DFT results

[DFT (r2SCAN)] Hg2KRb2F7 in I4/mmm, tetragonal: mean Bader charge (Rb) = 0.91 e, mean Bader charge (K) = 0.92 e, mean Bader charge (Hg) = 1.30 e, mean Bader charge (F) = -0.76 e
[DFT (r2SCAN)] In2Au4La in I4/mmm, tetragonal: mean Bader charge (La) = 1.71 e, mean Bader charge (Au) = -0.74 e, mean Bader charge (In) = 0.63 e
[DFT (r2SCAN)] Mn3Y3S8 in R-3m, rhombohedral: mean Bader charge (Y) = 2.03 e, mean Bader charge (Mn) = 1.31 e, mean Bader charge (S) = -1.25 e
[DFT (r2SCAN)] SnIrRhHf in I-4m2, tetragonal: mean Bader charge (Hf) = 1.74 e, mean Bader charge (Rh) = -0.82 e, mean Bader charge (Ir) = -1.39 e, mean Bader charge (Sn) = 0.47 e
[DFT (r2SCAN)] Ca2Cu2ThS5 in C2/m: mean Bader charge (Ca) = 1.55 e, mean Bader charge (Cu) = 0.43 e, mean Bader charge (Th) = 2.28 e, mean Bader charge (S) = -1.25 e
[DFT (r2SCAN)] InPd2SrGe in P4/nmm, tetragonal: mean Bader charge (Sr) = 1.42 e, mean Bader charge (Pd) = -0.79 e, mean Bader charge (In) = 0.19 e, mean Bader charge (Ge) = -0.03 e
[r2SCAN+rVV10] K2HgThI6 in R3: mean Bader charge (K) = 0.84 e, mean Bader charge (Hg) = -0.04 e, mean Bader charge (Th) = 2.25 e, mean Bader charge (I) = -0.65 e
[r2SCAN+U] CuSiO3·H2O in R-3, rhombohedral: mean Bader charge (Cu) = 1.29 e, mean Bader charge (H) = 0.63 e, mean Bader charge (Si) = 3.33 e, mean Bader charge (O) = -1.47 e
[DFT (r2SCAN)] K4Tl3MnO8 in C2/m: mean Bader charge (K) = 0.82 e, mean Bader charge (Tl) = 1.49 e, mean Bader charge (Mn) = 1.78 e, mean Bader charge (O) = -1.19 e
[DFT (r2SCAN)] DyZn3 in Pnma: mean Bader charge (Dy) = 1.50 e, mean Bader charge (Zn) = -0.50 e
[DFT (r2SCAN)] FeVSi in Pnma, orthorhombic: mean Bader charge (V) = 0.98 e, mean Bader charge (Fe) = -0.17 e, mean Bader charge (Si) = -0.80 e
[r2SCAN+rVV10] SnGa6Te10 in C2, monoclinic: mean Bader charge (Ga) = 0.68 e, mean Bader charge (Sn) = 0.71 e, mean Bader charge (Te) = -0.48 e
[DFT (r2SCAN)] CuHfGeAs in P4/nmm, tetragonal: mean Bader charge (Hf) = 1.67 e, mean Bader charge (Cu) = 0.11 e, mean Bader charge (Ge) = -0.63 e, mean Bader charge (As) = -1.15 e
[r2SCAN+U] Mn2O3F in C2, monoclinic: mean Bader charge (Mn) = 1.98 e, mean Bader charge (O) = -1.07 e, mean Bader charge (F) = -0.75 e
[r2SCAN+rVV10] BiIn2Mg2 in P4/mbm, tetragonal: mean Bader charge (Mg) = 1.44 e, mean Bader charge (In) = -1.19 e, mean Bader charge (Bi) = -0.49 e
[DFT (r2SCAN)] In5Rh4Ni in P4/mmm, tetragonal: mean Bader charge (Ni) = -0.35 e, mean Bader charge (Rh) = -0.69 e, mean Bader charge (In) = 0.62 e
[r2SCAN+rVV10] C14H14CdN4S2 in P2_1/c, monoclinic: mean Bader charge (Cd) = 1.25 e, mean Bader charge (C) = 0.10 e, mean Bader charge (N) = -1.30 e, mean Bader charge (H) = 0.16 e, mean Bader charge (S) = 0.13 e
[DFT (r2SCAN)] Cu5Pd6Mn in Cmmm, orthorhombic: mean Bader charge (Mn) = 0.94 e, mean Bader charge (Pd) = -0.35 e, mean Bader charge (Cu) = 0.23 e
[r2SCAN+rVV10] C3H5LiO4 in P2_1/c, monoclinic: mean Bader charge (Li) = 0.90 e, mean Bader charge (H) = 0.29 e, mean Bader charge (C) = 0.92 e, mean Bader charge (O) = -1.28 e
[DFT (r2SCAN)] Pd3ZrHf2 in Cmmm, orthorhombic: mean Bader charge (Hf) = 1.62 e, mean Bader charge (Zr) = 1.43 e, mean Bader charge (Pd) = -1.56 e
[DFT (r2SCAN)] La3GeSi in Pmmn, orthorhombic: mean Bader charge (La) = 1.05 e, mean Bader charge (Ge) = -1.58 e, mean Bader charge (Si) = -1.56 e
[DFT (r2SCAN)] Al3AgMg3Ge2 in P-62m, hexagonal: mean Bader charge (Mg) = 1.60 e, mean Bader charge (Ag) = -2.98 e, mean Bader charge (Al) = 1.19 e, mean Bader charge (Ge) = -2.69 e
[r2SCAN+U] Cr2MnZnO6 in R3, rhombohedral: mean Bader charge (Zn) = 1.38 e, mean Bader charge (Mn) = 1.98 e, mean Bader charge (Cr) = 1.89 e, mean Bader charge (O) = -1.19 e
[DFT (r2SCAN)] Co2FeMn in P4/mmm, tetragonal: mean Bader charge (Mn) = 0.45 e, mean Bader charge (Fe) = 0.28 e, mean Bader charge (Co) = -0.37 e
[DFT (r2SCAN)] Ta3MnMg4N8 in R-3m, rhombohedral: mean Bader charge (Mg) = 1.73 e, mean Bader charge (Mn) = 1.41 e, mean Bader charge (Ta) = 2.45 e, mean Bader charge (N) = -1.96 e
[DFT (r2SCAN)] Sc2HfNi4Ge4 in Immm: mean Bader charge (Sc) = 1.57 e, mean Bader charge (Hf) = 1.63 e, mean Bader charge (Ni) = -0.40 e, mean Bader charge (Ge) = -0.80 e
[DFT (r2SCAN)] Ga3InLa2 in Fmmm, orthorhombic: mean Bader charge (La) = 1.46 e, mean Bader charge (In) = -0.75 e, mean Bader charge (Ga) = -0.73 e
[DFT (r2SCAN)] InCa2SbN in P4/mmm, tetragonal: mean Bader charge (Ca) = 1.42 e, mean Bader charge (In) = 0.54 e, mean Bader charge (Sb) = -1.66 e, mean Bader charge (N) = -1.72 e
[DFT (r2SCAN)] IrScBiO6 in P-31c, trigonal: mean Bader charge (Bi) = 2.13 e, mean Bader charge (Sc) = 2.11 e, mean Bader charge (Ir) = 2.24 e, mean Bader charge (O) = -1.08 e
[DFT (r2SCAN)] InPdHfMg in F-43m, cubic: mean Bader charge (Mg) = 1.58 e, mean Bader charge (Hf) = 1.36 e, mean Bader charge (Pd) = -1.78 e, mean Bader charge (In) = -1.16 e
[DFT (r2SCAN)] Al5PtCo4 in P4/mmm, tetragonal: mean Bader charge (Co) = -2.01 e, mean Bader charge (Pt) = -2.02 e, mean Bader charge (Al) = 2.01 e
[DFT (r2SCAN)] VRuP in P21/m: mean Bader charge (V) = 1.20 e, mean Bader charge (Ru) = -0.38 e, mean Bader charge (P) = -0.82 e